Calculated properties

Tl2TiBr2Cl4 in C2/m; r2SCAN+rVV10; average QTAIM charge of Tl 0.79 e; average QTAIM charge of Ti 2.05 e; average QTAIM charge of Br -0.56 e; average QTAIM charge of Cl -0.63 e
pyrochlore dysprosium stannate; r2SCAN meta-GGA; C11 341 GPa; C12 115 GPa; C44 98.7 GPa
Zr3Ru2Rh in P4/mmm, #123; r2SCAN meta-GGA; formation enthalpy -0.74 eV per atom
MnB2S4O16 in P21/c; r2SCAN+U; atomic volume 12.2 A^3/atom
chromium difluoride dioxide (CrO2F2) in P2_1/c, #14; GW (G0W0 from r2SCAN); computed VBM–CBM gap 5.51 eV
TlPdSe in C2/m; r2SCAN+rVV10; width of the hyperbolic frequency range 0.01 eV; mean imaginary part of the interband dielectric function from 800 to 2500 nm 16
Y6Si2BiSe3 in C2/m, #12; r2SCAN+rVV10; average Bader volume of Y 16.3 Å³; average Bader volume of Si 34.7 Å³; average Bader volume of Bi 39.8 Å³; average Bader volume of Se 33.5 Å³
LaYFe4 in F-43m, #216; r2SCAN meta-GGA; magnetic moment per atom 1.34 Bohr magnetons per atom